low-density a-InGaZnO₄ model with ρ = 5.24 g·cm⁻³, In atom (bonded to 5 O at 2.04 to 2.14 Å), non-defective cell, melt-quench realization 4
functional: r2SCAN with semicore states
remark: such values missed their lab check, which had only other elements; a learned potential made the glass
quadrupole coupling C_Q of ¹¹⁵In: 242 MHz

amorphous phase of In-Ga-Zn-O with 5:1:3 cation stoichiometry, In atom (neighbours O at 2.04, 2.04, 2.08 and 2.08 Å; nearest metal Zn at 3.22 Å; 2.37 Å from the defect) at an O vacancy (charge +2; the missing O was bonded to 4 In; nearest metals In at 2.2 Å, In at 2.4 Å, In at 2.4 Å, In at 2.4 Å and Zn at 3.6 Å)
functional: r²SCAN
remark: such values missed their lab check, which had only other elements; a learned potential made the glass
quadrupole coupling C_Q of ¹¹⁵In: 233 MHz
field-gradient asymmetry η: 0.57

amorphous phase of In-Ga-Zn-O with 4:2:3 cation stoichiometry, In atom (bonded to 5 O; 3.51 Å from the defect) at an O vacancy (charge +2; the missing O was bonded to 1 Ga and 2 Zn; nearest metals Zn at 2.0 Å, Ga at 2.1 Å, Zn at 2.3 Å, In at 3.5 Å and Ga at 3.6 Å)
functional: HSE06 on r2SCAN geometries
remark: such values missed their lab check, which had only other elements; a learned potential made the glass
quadrupole coupling C_Q of ¹¹⁵In: 164 MHz

glassy In₂O₃, In atom (bonded to 5 O at 2.08 to 2.21 Å) (the 3rd highest in coupling of 3 such), non-defective cell, melt-quench realization 1
functional: HSE06 on r2SCAN geometries
remark: such values missed their lab check, which had only other elements; a learned potential made the glass
quadrupole coupling C_Q of ¹¹⁵In: -200 MHz

amorphous In-Ga mixed oxide with a molar In-to-Ga ratio of 3:1, In atom (bonded to 6 O at 2.09 to 2.55 Å), non-defective cell, melt-quench realization 1
functional: LAK on r2SCAN geometries
remark: such values missed their lab check, which had only other elements; a learned potential made the glass
quadrupole coupling C_Q of ¹¹⁵In: 327 MHz

amorphous In-Ga mixed oxide with a molar In-to-Ga ratio of 1:1, In atom (bonded to 6 O at 2.12 to 2.39 Å), non-defective cell, melt-quench realization 2
functional: HSE06 on r2SCAN geometries
remark: such values missed their lab check, which had only other elements; a learned potential made the glass; the sign means little, as η is near 1
quadrupole coupling C_Q of ¹¹⁵In: 199 MHz

amorphous phase of In-Ga-Zn-O with 3:1:2 cation stoichiometry, In atom (with a share of the trapped electrons; neighbours O at 2.15, 2.20, 2.24, 2.25 and 2.27 Å; nearest metal In at 3.13 Å; 1.78 Å from the defect) at an O vacancy (charge 0; the missing O was bonded to 3 In; nearest metals In at 1.8 Å, In at 1.8 Å, In at 2.1 Å, Ga at 3.6 Å and Zn at 3.7 Å)
functional: HSE06 on r2SCAN geometries
remark: such values missed their lab check, which had only other elements; a learned potential made the glass
quadrupole coupling C_Q of ¹¹⁵In: -104 MHz
field-gradient asymmetry η: 0.83

amorphous In-Zn oxide (In:Zn = 2:1), In atom (neighbours O at 2.04, 2.18, 2.24 and 2.30 Å; H at 1.81 Å; nearest metal In at 3.31 Å; 1.81 Å from the defect) at an O vacancy holding one H (charge +1; as H on metal; the missing O was bonded to 3 In; nearest metals In at 1.8 Å, In at 2.1 Å, In at 3.5 Å, In at 3.6 Å and In at 3.6 Å)
functional: HSE06 on r2SCAN geometries
remark: such values missed their lab check, which had only other elements; a learned potential made the glass; includes a lasting rearrangement of the glass
quadrupole coupling C_Q of ¹¹⁵In: -304 MHz
field-gradient asymmetry η: 0.22